Computed values

With r²SCAN, we obtain for tetragonal MgZn2MoN4 (I-42m, #121) an in-plane (ab) electron effective mass of 0.95 m₀ and an electron effective mass m_e* along the c direction of 0.45 m₀.
With r2SCAN+rVV10, we obtain for LiAcOI2 (P4/nmm) a conduction-band effective mass of 0.60 m₀.
With r²SCAN, we obtain for tetragonal YFeNiP2 (I-4m2, #119) a slope of ln(magnetic moment) vs. ln(volume) of 1.13 and a K of 143 GPa.
Calculations on monoclinic C2H14N2Nd2O16S4 (P21/c, #14) with r2SCAN+rVV10 yield a conduction-band effective mass of 2.50 m₀.